DFT results

Task: estimate the rev-vdW-DF2 result for the reaction CH$_3$CC* + O* → CH$_2$CC* + OH* on the Ru(0001) surface (remark: not checked against measurements).
Answer: reaction energy with each species adsorbed separately 0.87 eV

Task: estimate the rev-vdW-DF2 result for the surface reaction MoCl$_4$(ads) + SiH$_3$(ads) → MoCl$_3$(ads) + SiH$_3$Cl(ads) on Mo(110) (remark: this method puts whole depositions too far uphill).
Answer: reaction energy with each species adsorbed separately 1.22 eV